First-principles data

[PBEsol] ScGa2AlN4 (I-4): elastic stiffness c13 = 150.3 GPa, elastic stiffness c33 = 232.6 GPa, elastic stiffness c44 = 107.8 GPa, ν_H = 0.317, longitudinal sound velocity v_l (polycrystalline) = 7.665 km s⁻¹, aggregate shear-wave velocity V_S = 3.969 km s⁻¹
[r²SCAN] KRb2TeF (P4/mmm): elastic stiffness c13 = 11.63 GPa, elastic stiffness c33 = 40.09 GPa, elastic stiffness c44 = 13.77 GPa, ν_H = 0.239, longitudinal sound velocity v_l (polycrystalline) = 3.277 km s⁻¹, aggregate shear-wave velocity V_S = 1.919 km s⁻¹
[PBEsol] FrGaO2 (I-42d): elastic stiffness c13 = 60.45 GPa, elastic stiffness c33 = 81.15 GPa, elastic stiffness c44 = 40.59 GPa, ν_H = 0.321, longitudinal sound velocity v_l (polycrystalline) = 3.903 km s⁻¹, aggregate shear-wave velocity V_S = 2.002 km s⁻¹
[r²SCAN] SrAl2P2 (P63/mmc): elastic stiffness c13 = 33.82 GPa, elastic stiffness c33 = 139.7 GPa, elastic stiffness c44 = 46.24 GPa, ν_H = 0.212, longitudinal sound velocity v_l (polycrystalline) = 6.758 km s⁻¹, aggregate shear-wave velocity V_S = 4.083 km s⁻¹
[PBEsol] Cu3VS3Te (R3m): elastic stiffness c13 = 33.94 GPa, elastic stiffness c33 = 78.72 GPa, elastic stiffness c44 = 33.89 GPa, ν_H = 0.255, longitudinal sound velocity v_l (polycrystalline) = 4.194 km s⁻¹, aggregate shear-wave velocity V_S = 2.407 km s⁻¹
[HSE06] ScZrIn (I4mm): elastic stiffness c13 = 71.62 GPa, elastic stiffness c33 = 101.0 GPa, elastic stiffness c44 = 90.49 GPa, ν_H = 0.277, longitudinal sound velocity v_l (polycrystalline) = 4.824 km s⁻¹, aggregate shear-wave velocity V_S = 2.680 km s⁻¹
[HISS] CsMg4PAs2 (P4/mmm): elastic stiffness c13 = 9.71 GPa, elastic stiffness c33 = 44.35 GPa, elastic stiffness c44 = 10.37 GPa, ν_H = 0.226, longitudinal sound velocity v_l (polycrystalline) = 4.214 km s⁻¹, aggregate shear-wave velocity V_S = 2.509 km s⁻¹
[PBEsol] Be2CuGaSe4 (I-42m): elastic stiffness c13 = 58.22 GPa, elastic stiffness c33 = 113.7 GPa, elastic stiffness c44 = 52.69 GPa, ν_H = 0.275, longitudinal sound velocity v_l (polycrystalline) = 5.041 km s⁻¹, aggregate shear-wave velocity V_S = 2.808 km s⁻¹
[PBEsol] MgBe2Zn2Te5 (R3m): elastic stiffness c13 = 28.77 GPa, elastic stiffness c33 = 102.8 GPa, elastic stiffness c44 = 17.59 GPa, ν_H = 0.299, longitudinal sound velocity v_l (polycrystalline) = 3.976 km s⁻¹, aggregate shear-wave velocity V_S = 2.127 km s⁻¹
[PBEsol] Mg2CdZn2Se5 (R3m): elastic stiffness c13 = 35.95 GPa, elastic stiffness c33 = 94.12 GPa, elastic stiffness c44 = 15.13 GPa, ν_H = 0.345, longitudinal sound velocity v_l (polycrystalline) = 4.153 km s⁻¹, aggregate shear-wave velocity V_S = 2.019 km s⁻¹
[PBEsol] Y2PtZn (P4/mmm): elastic stiffness c13 = 62.93 GPa, elastic stiffness c33 = 120.3 GPa, elastic stiffness c44 = 41.91 GPa, ν_H = 0.306, longitudinal sound velocity v_l (polycrystalline) = 4.041 km s⁻¹, aggregate shear-wave velocity V_S = 2.138 km s⁻¹
[LDA] CdAlAsS (R3m): elastic stiffness c13 = 45.60 GPa, elastic stiffness c33 = 131.9 GPa, elastic stiffness c44 = 25.54 GPa, ν_H = 0.319, longitudinal sound velocity v_l (polycrystalline) = 4.998 km s⁻¹, aggregate shear-wave velocity V_S = 2.579 km s⁻¹
[rVV10] Sr2CuZn (R3m): elastic stiffness c13 = 12.84 GPa, elastic stiffness c33 = 29.10 GPa, elastic stiffness c44 = 7.59 GPa, ν_H = 0.315, longitudinal sound velocity v_l (polycrystalline) = 3.026 km s⁻¹, aggregate shear-wave velocity V_S = 1.572 km s⁻¹
[PBEsol] HfTi2Cu3 (P-3m1): elastic stiffness c13 = 119.9 GPa, elastic stiffness c33 = 197.2 GPa, elastic stiffness c44 = 29.64 GPa, maximum local spin moment = 0.704 Bohr magnetons, ν_H = 0.392, longitudinal sound velocity v_l (polycrystalline) = 4.613 km s⁻¹
[PBEsol] LaCoNiP2 (I-4m2): elastic stiffness c13 = 106.8 GPa, elastic stiffness c33 = 104.9 GPa, elastic stiffness c44 = 72.50 GPa, maximum local spin moment = 0.668 Bohr magnetons, ν_H = 0.325, longitudinal sound velocity v_l (polycrystalline) = 5.085 km s⁻¹
[PBEsol] CsTlO2 (R3m): elastic stiffness c13 = 36.59 GPa, elastic stiffness c33 = 148.6 GPa, elastic stiffness c44 = 13.65 GPa, ν_H = 0.366, longitudinal sound velocity v_l (polycrystalline) = 3.551 km s⁻¹, aggregate shear-wave velocity V_S = 1.630 km s⁻¹
[PBEsol] Zr2TiCu (P4/mmm): elastic stiffness c13 = 101.7 GPa, elastic stiffness c33 = 152.4 GPa, elastic stiffness c44 = 67.89 GPa, ν_H = 0.324, longitudinal sound velocity v_l (polycrystalline) = 5.153 km s⁻¹, aggregate shear-wave velocity V_S = 2.632 km s⁻¹
[PBEsol] Y2Zn2AsSbO2 (P4mm): elastic stiffness c13 = 43.26 GPa, elastic stiffness c33 = 109.7 GPa, elastic stiffness c44 = 21.21 GPa, ν_H = 0.302, longitudinal sound velocity v_l (polycrystalline) = 4.474 km s⁻¹, aggregate shear-wave velocity V_S = 2.383 km s⁻¹
[PBEsol] Sr2PbS3 (P-3m1): elastic stiffness c13 = 40.74 GPa, elastic stiffness c33 = 87.37 GPa, elastic stiffness c44 = 44.98 GPa, ν_H = 0.253, longitudinal sound velocity v_l (polycrystalline) = 4.443 km s⁻¹, aggregate shear-wave velocity V_S = 2.554 km s⁻¹
[HSE06] Rb2CdF2I2 (I4/mmm): elastic stiffness c13 = 3.13 GPa, elastic stiffness c33 = 10.45 GPa, elastic stiffness c44 = 3.22 GPa, ν_H = 0.251, longitudinal sound velocity v_l (polycrystalline) = 2.197 km s⁻¹, aggregate shear-wave velocity V_S = 1.266 km s⁻¹
[BEEF-vdW] LiIn2AsTe2 (I-4m2): elastic stiffness c13 = 21.80 GPa, elastic stiffness c33 = 39.36 GPa, elastic stiffness c44 = 16.19 GPa, ν_H = 0.292, longitudinal sound velocity v_l (polycrystalline) = 3.190 km s⁻¹, aggregate shear-wave velocity V_S = 1.728 km s⁻¹
[LDA] Mo2WAl (P4/mmm): elastic stiffness c13 = 214.6 GPa, elastic stiffness c33 = 294.4 GPa, elastic stiffness c44 = 88.14 GPa, ν_H = 0.358, longitudinal sound velocity v_l (polycrystalline) = 5.524 km s⁻¹, aggregate shear-wave velocity V_S = 2.599 km s⁻¹
[PBEsol] YZrC2 (P4/mmm): elastic stiffness c13 = 89.64 GPa, elastic stiffness c33 = 363.4 GPa, elastic stiffness c44 = 105.2 GPa, Drude plasma energy ħω_p averaged over directions = 5.747 eV, in-plane Drude plasma frequency = 5.802 eV, intraband plasma frequency ω_p (E ∥ c) = 5.637 eV
[PBEsol] Sc2GaAlN4 (P3m1): elastic stiffness c13 = 123.9 GPa, elastic stiffness c33 = 216.9 GPa, elastic stiffness c44 = 57.58 GPa, ν_H = 0.330, longitudinal sound velocity v_l (polycrystalline) = 7.840 km s⁻¹, aggregate shear-wave velocity V_S = 3.949 km s⁻¹